Simulation summary

At the LC-ωPBE-D3(BJ)/SMD//B3LYP-D4 level, the aqueous oxidation of the Si-Si bond of SiH2(OH)-SiH(SiH3)2 (a cluster model of silicon) by HO2⁻ (3 further explicit waters, etchant at 1 mol/L, multistep oxidation) (remark: this method missed its lab check) shows a maximum Gibbs energy rise from the reactants or any minimum to a later transition state at 25 °C of 41.2 kJ mol⁻¹ and a log10(k_Eyring/s⁻¹) per bond at 25 °C with 1 mol/L etchant of 5.6. At the HSE06 on r²SCAN geometries level, a Zn atom (bonded to 4 O; 2.62 Å from the defect) at interstitial H (charge +1; as a hydroxyl; nearest metals Ga at 2.4 Å, Zn at 2.5 Å, Zn at 2.6 Å, In at 2.9 Å and Zn at 2.9 Å) in a-InGaZnO4 cooled at a rate of 270 × 10¹² K/s (remark: such values missed their lab check; a learned potential made the glass; includes a lasting rearrangement of the glass) shows a C_Q (e²qQ/h) of ⁶⁷Zn of 39.1 MHz. According to r2SCAN meta-GGA, rhodium (Rh) in #225 ([111] tensile deformation with full transverse and shear relaxation) (remark: run without spin, though a magnetic state lies lower at the highest stress) has an ε_trans along [1-10] at ε_axial = +1% of -0.2 %, an ε_trans along [1-10] at ε_axial = +2.5% of -0.5 %, an ε_trans along [1-10] at ε_axial = +5% of -0.9 % and an ε_trans along [1-10] at ε_axial = +7.5% of -1.3 %. According to scalar-relativistic PBE0, the krypton–zirconium neutral-atom pair in isolation (most stable electronic state found, E = 0 for the dissociated atoms) (remark: not checked against measurements) has an interaction energy at a separation of 1.3 Å of 61.98 eV, an interaction energy at a separation of 1.4 Å of 42.56 eV, an interaction energy at a separation of 1.5 Å of 29.43 eV, an interaction energy at a separation of 1.6 Å of 20.43 eV, an interaction energy at a separation of 1.8 Å of 9.766 eV and an interaction energy at a separation of 2 Å of 4.559 eV. According to r2SCAN meta-GGA, an As–vacancy defect pair (AsSi–VSi) in 4H-silicon carbide (ground-state configuration along the migration path) (remark: a rival form or path lies close; not checked against measurements) has a lowest of the three principal elastic dipole components, charge +1, Fermi level pinned to the VBM (positive = lattice dilation) of -27.3 eV, an intermediate principal double-force moment of the defect (elastic dipole, positive = expansive), charge +1, Fermi level at the top of the valence band of -1.2 eV and a largest principal value of the elastic dipole tensor in charge state +1 with the Fermi level at the VBM (positive for lattice expansion) of 2.9 eV. At the r²SCAN+rVV10 level, the reaction Cl* + aniline → NHPh* + HCl on β-Si3N4(0001) with Cl and NH coverages of 6.0 and 6.0 nm⁻² (1.50 nm² periodic slab model) (remark: this method missed its lab check on barriers) shows a surface reaction barrier starting from the adsorbed state of 1.76 eV and a transition-state level, with the zero of energy at the separated reactants of 1.34 eV. According to harmonic transition-state theory on rev-vdW-DF2, the surface reaction AlClI2* → AlI2* + Cl* on the Al-terminated γ-TiAl(110) surface (remark: this method missed its lab check on barriers) has a base-10 logarithm of the forward reaction rate constant in s⁻¹ at 200 °C of 11.0, a base-10 logarithm of the forward reaction rate constant in s⁻¹ at 300 °C of 11.3, a base-10 logarithm of the forward reaction rate constant in s⁻¹ at 400 °C of 11.5, a log10 of the site-normalized backward rate constant in s⁻¹ at unit coverages, 300 °C of 11.8 and a base-10 logarithm of the reactive sticking coefficient at 300 °C of 0.0. At the CCSD(T)//ωB97X-D3(BJ) level, the gas-phase reaction of RhCl(CO) with CH3OH giving the oxidative-addition product RhH(CH3O)Cl(CO) (remark: the same calculation in ωB97M-V missed its lab check on activation energies; its basis overbinds saddles with such heavy atoms, so the barrier is probably too low) shows an activation enthalpy at 298 K relative to the separated reactants on the singlet surface of 9.9 kJ mol⁻¹. According to r²SCAN-D4//ωB97X-D3(BJ), the gas-phase DEA reaction SiCl2(OH)2 + e⁻ → SiCl(OH)2⁻ + Cl (remark: not checked against measurements) has a reaction threshold energy from thermochemistry at 0 K of 3.02 eV. At the PBEsol (partly with r²SCAN force constants) + T-matrix and Boltzmann transport level, In-site Mg (MgIn) in bixbyite indium oxide in #206 (In position of site symmetry C2, defect charge +1, defect density 1E20/cm³, electron-phonon scattering not included) (remark: the same calculation in r2SCAN missed its lab check on dopants that give free carriers; the defect's scattering is probably a little low) shows a mean phonon scattering rate at 0.5 THz due solely to defect-induced IFC changes of 0.057 ns⁻¹, a mean phonon scattering rate at 1 THz due solely to defect-induced IFC changes of 0.91 ns⁻¹, a mean phonon scattering rate at 1.5 THz due solely to defect-induced IFC changes of 5.1 ns⁻¹, a mean phonon scattering rate at 2 THz due solely to defect-induced IFC changes of 21 ns⁻¹, a mean phonon scattering rate at 3 THz due solely to defect-induced IFC changes of 66 ns⁻¹ and a mean phonon scattering rate at 4 THz due solely to defect-induced IFC changes of 70 ns⁻¹. At the PBE0-D3(BJ)//ωB97X-D3(BJ) level, the gas-phase dissociative ionization e⁻ + WSF4 → WF4⁺ + S + 2 e⁻ (remark: not checked against measurements) shows a reaction threshold energy from thermochemistry at 0 K of 13.82 eV. At the rev-vdW-DF2 with spin-orbit coupling level, a 5-layer stack of H-MoTe2 in AbA CaC AbA CaC AbA stacking (site order: bottom to top, uppercase = anion) (remark: not checked against measurements) shows an avg. ESP at layer 2 atoms minus avg. ESP at layer 1 atoms (bottom-up numbering) of 62.2 mV, an avg. ESP at layer 3 atoms minus avg. ESP at layer 2 atoms (bottom-up numbering) of -51.7 mV, an avg. ESP at layer 4 atoms minus avg. ESP at layer 3 atoms (bottom-up numbering) of 51.7 mV and an avg. ESP at layer 5 atoms minus avg. ESP at layer 4 atoms (bottom-up numbering) of -62.2 mV. At the ωB97X-D3(BJ) level, gaseous Mo(C2H4)(CO) (name: carbonyl(ethylene)molybdenum) (remark: a ground state's spin is unsure) shows a Hirshfeld charge of the molybdenum atom of 0.29 e, a Hirshfeld charge on the C2H4 ligand of -0.23 e, a total Hirshfeld charge of the carbon monoxide ligand of -0.06 e, a Hirshfeld spin density on Mo of 3.64, a Hirshfeld spin population on the ethylene ligand of -0.01 and a Hirshfeld spin population of the CO ligand of 0.37. According to r²SCAN-D4//ωB97X-D3(BJ), gaseous CrCp⁻ (septet, anion of: (cyclopentadienyl)chromium) (remark: the quintet is spin-contaminated, so the true gap may differ much) has a quintet electronic energy relative to the septet of 0.73 eV. According to r²SCAN+rVV10, a free-standing (100) film of 8 cation layers cut from tetragonal (P42/nmc) Hf0.5Zr0.5O2 (indexed on a 3.6 × 3.6 × 5.2 Å cell, Hf and Zr in alternate planes, with 2 × (O replaced by 2 F) on each face per 37 Å² cell) (remark: not checked against measurements; it may have no barrier to the lower form; only metastable; the k-mesh can miss a band edge) has an ionisation energy I (mean of top and bottom faces) of 9.88 eV, a χ (mean of both faces) of 4.93 eV and a calculated VBM–CBM gap (counting any surface states) of 4.95 eV. According to r²SCAN+rVV10, antipolar orthorhombic (Pbca) HfO2 doped with 12.5 cat.% Sc, charge-compensated by oxygen vacancies on 3.12% of the O sites (σ = 0, single SQS configuration, Hf28Sc4O62) has a cell volume per cation of 32.96 Å^3. At the rev-vdW-DF2 on r²SCAN+rVV10 geometries level, the reaction Si-O + H2O → Si-OH + H-O of one molecule with one Si-O bond in porous organosilicate glass (SiCOH) with a CH3:Si ratio of 2:3 (Si27C18O45H54 model) (single reaction site picked for a low TS: breaking bond 1.61 Å, first shell of attacked Si 4 O, first shell of leaving O 2 Si, angle at leaving atom 148°) (remark: barely checked against measurements; the glass is a bond-switching model; probably about 0.2 eV too low, to judge by coupled cluster on molecules) shows an energy of the activated complex relative to the free gas and the bare glass of 0.91 eV and an E_act with respect to the molecule's most favorable state next to the bond of 1.20 eV. According to HSE06 on r²SCAN geometries, an O atom (bonded to 1 In, 1 Ga and 2 Zn; 2.54 Å from the defect) at an O vacancy holding one H (charge +1; as H on metal; the missing O was bonded to 1 In and 3 Zn; nearest metals Zn at 2.0 Å, Zn at 2.1 Å, Zn at 2.4 Å, In at 2.5 Å and In at 3.0 Å) in amorphous mixed oxide of indium, gallium and zinc in the atomic proportions 3:1:1 (remark: such values missed their lab check; a learned potential made the glass) has a NQCC C_Q for ¹⁷O of -3.17 MHz. According to PBE0-D3(BJ), the gas-phase reaction SiF3N(CH3)2 → CH3NCH2 + SiHF3 (remark: the same calculation in ωB97M-V missed its lab check on main-group barriers) has an enthalpy barrier at 298 K for one step of 320.3 kJ mol⁻¹ and an activation entropy at 298 K and 1 bar (one step) of 1 J/(mol K). At the r²SCAN+rVV10 level, wurtzite-structure AlN with 20.8% of its cation sites occupied by Sc (zero external stress, random alloy modelled by one Al38Sc10N48 SQS, no domain walls) shows a stress-form piezoelectric constant (e33) of 2.06 C/m2, a stress-form piezoelectric constant (e31) of -0.70 C/m2, a stress-form piezoelectric constant (e15) of -0.29 C/m2 and an e31,f piezoelectric coefficient of a substrate-clamped film of -1.66 C/m2. According to ωB97M(2)//PBE0-D3(BJ), the gas-phase reaction ZrMe3 → ZrMe2 + Me (remark: not checked against measurements; a ground state's spin is unsure) has a bond dissociation enthalpy at 298 K of 318.1 kJ mol⁻¹. At the DFT (PBEsol) level, wurtzite-structure ZnO with 8.33% of its cation sites occupied by Ca (zero external stress, random alloy modelled by one Zn44Ca4O48 SQS, no domain walls) (remark: the same calculation in r2SCAN+rVV10 missed its lab check) shows a 33 component of the piezoelectric strain tensor d of 16.5 pm/V, a 31 component of the piezoelectric strain tensor d of -7.7 pm/V, a 15 component of the piezoelectric strain tensor d of -13.3 pm/V and a d33,f (clamped film, along c) of 7.54 pm/V. At the RPBE on r²SCAN geometries level, Sc-site Ag (AgSc) in scandium trialuminide (Al3Sc) in #221 (remark: not checked against measurements) shows a heat of solution of silver (references: bulk Ag and bulk Sc) of 2.60 eV. At the RPBE level, Ni-site Pd (PdNi) in nickel disilicide (NiSi2) in #225 (remark: not checked against measurements) shows a principal value of the isotropic elastic dipole tensor, P (positive = expansive) of 7.7 eV. According to PBE0-D3(BJ), the gas-phase reaction GaMe2(NEt2) → GaMe2(NHEt) + C2H4 has a size of the imaginary frequency along the reaction coordinate at the transition state of 1044 cm-1, a length of the C-H bond being cleaved at the first-order saddle point of 1.678 Å, a length of the N-C bond being cleaved at the first-order saddle point of 1.528 Å and a length of the incipient N-H bond at the first-order saddle point of 1.159 Å. At the r2SCAN meta-GGA level, Lu2Zn17 in R-3m (r2SCAN structure) shows a (ρ₀λ)_a, constant mean free path of 19.4 ×10⁻¹⁶ Ω m², a ρ₀λ product along c (constant mean free path approximation) of 18.3 ×10⁻¹⁶ Ω m² and a ρ0λ from the directionally averaged conductivity in the constant-mean-free-path approximation of 19.0 ×10⁻¹⁶ Ω m². According to ωB97M-V/SMD//B3LYP-D4 with no outer waters, the aqueous conversion of [Ti(C6H5O)(OH)3(H2O)] (distorted trigonal bipyramidal, singlet, ligand bound by 1 phenolic O) to [Ti(C6H6O)(OH)4] (trigonal bipyramidal, singlet, ligand bound by 1 phenolic OH) (balanced by liquid water; ligand, in any protonation state: phenolate) (remark: not checked against measurements) has a standard ΔG at 25 °C of 14.4 kJ mol⁻¹. According to HSE06-D3(BJ)//r²SCAN+rVV10, the reaction O-[C3H9Si]* + AlMe3 → O-AlMe2* + [C3H9Si]Me (AlMe3 = trimethylaluminium) at a full inhibitor layer of (dimethylamino)trimethylsilane (bound by SiMe3(NMe2) + H* → SiC3H9* + C2H7N; 2.7 per nm²) on non-crystalline Al2O3 with 7.2 surface OH groups per square nanometer (1.11 nm² periodic slab model) (remark: not checked against measurements; one patch of a glass that a learned potential made; the slab has a lower form) has a transition-state level, with the zero of energy at the separated reactants of 0.54 eV, a surface reaction barrier starting from the adsorbed state of 1.40 eV, a reaction energy to the adsorbed products, relative to the separated reactants of -0.61 eV and a ΔEr for non-interacting reactants going to non-interacting products of 0.07 eV. According to DFT (PBEsol), t-phase ZrO2 (space group P42/nmc) with 9.38 cation% Ce (σ = 0, single SQS configuration, Zr29Ce3O64) (remark: the same calculation in r2SCAN+rVV10 missed its lab check) has an energy relative to the polar orthorhombic Pca2_1 phase of 5.7 meV per formula unit. According to r2SCAN meta-GGA, I in an interstitial position (I_i) in titanium nitride (TiN) in #225 (I on the N site with the host atom pushed off it, p(I2) = 1 bar, assuming no compound formation) (remark: not checked against measurements; the small cell strains the interstitial, raising its energy) has a log10 of the equilibrium concentration of dissolved I in atoms per host atom at 100 °C of -207.7, a log10 of the equilibrium concentration of dissolved I in atoms per host atom at 400 °C of -117.2 and a log10 of the equilibrium concentration of dissolved I in atoms per host atom at 800 °C of -75.2. According to PBEsol + dilute-defect thermodynamics, off-center Zr on Si's site in zirconium disilicide (ZrSi2) in #63 (4c silicon site, first neighbor another silicon atom 2.39 Å away) (remark: not checked against measurements) has an effective energy of formation of the defect at low temperature, stoichiometric crystal of 3.91 eV. At the ωB97M-V//ωB97X-D3(BJ) level, the gas-phase dissociative ionization e⁻ + InBr3(SMe2) → InBr2(SMe2) + Br⁺ + 2 e⁻ (remark: not checked against measurements) shows a reaction threshold energy from thermochemistry at 0 K of 15.08 eV.